At the DD-PBE0 on HSE06 geometries level, F on O's site next to P on Si's site in Si2N2O (space group Cmc21) (charge -1, spin 1/2, about C1 symmetry) (remark: this charge is never the stable one) shows a summed spin population Σρ(F) of 0.00 electrons, a summed spin population Σρ(N) of 0.27 electrons, a summed spin population Σρ(O) of 0.08 electrons, a summed spin population Σρ(P) of 0.44 electrons and a summed spin population Σρ(Si) of 0.20 electrons.

At the DD-PBE0 on HSE06 geometries level, F on O's site next to Mg on Ti's site in anatase TiO2 (space group I41/amd) (charge 0, spin 1/2, about C2v symmetry) (remark: this charge is never the stable one) shows a summed spin population Σρ(F) of 0.00 electrons, a summed spin population Σρ(Mg) of 0.00 electrons, a summed spin population Σρ(O) of 1.06 electrons and a summed spin population Σρ(Ti) of -0.06 electrons.